{"compound": "CoAs", "space_group": "Pnma", "method": "DFT (r2SCAN)", "remark": "another defect is cheaper", "lowest antisite pair formation energy [eV]": 3.30}
{"compound": "tetragonal HfK4S4", "space_group": "P4_2/nmc, tetragonal", "system": "face: (0 0 1)", "method": "r2SCAN+rVV10", "⟨γ⟩_Wulff [J m-2]": 0.29, "fractional area of the dominant set of symmetry-equivalent faces on the Wulff polyhedron [%]": 74, "flatness of the Wulff construction": 1, "Wulff shape elongation": 1.9, "equilibrium crystal shape (ECS) sphericity Ψ": 0.82, "E_f of a 5 nm nanoparticle [eV atom⁻¹]": -1.523}
{"compound": "triclinic Ni7CoGe8", "space_group": "P-1, triclinic", "method": "DFT (r2SCAN)", "net magnetic moment μ [Bohr magnetons per atom]": 0.0}
{"compound": "MgZnGe2P4", "space_group": "I-4", "method": "hybrid DFT (HSE06)", "calculated band gap [eV]": 2.0}